Au<sub>14</sub>CrMg (P4/mmm)
functional: r2SCAN
calculated energy band gap: 0.00 eV